DFT results

DFT (PBEsol) predicts that Hf2Co4AgAu in I4/mmm, #139 has an energy of mixing from HfCo2Au and HfCo2Ag in the P4/mmm structure of -1.009 meV/atom, a Poisson's ratio (Hill average) of 0.280, a longitudinal speed of sound in a polycrystal of 4.979 km/s, a transverse speed of sound in a polycrystal of 2.751 km/s and an elastic Debye temperature of 380.5 K.